Crystal; Symmetry; Case; Method; Remark; Intragranular κ_lat along the a axis (grain size 100 nm) [W/m-K]; Lattice thermal conductivity κ_L of an individual 100 nm crystallite along the b axis [W/m-K]; Single-grain lattice thermal conductivity κ_l (c axis, 100 nm grain) [W/m-K]
wurtzite cadmium oxide; -; temp. 300 K; r2SCAN; -; 8.2; 8.2; 13
Mn3CrS6; R-3, rhombohedral; temp. 600 K; r2SCAN; "metallic, and in good metals electrons carry most of the heat; the lattice part leaves out scattering by electrons, so may be too high"; 1.3; 1.3; 1.1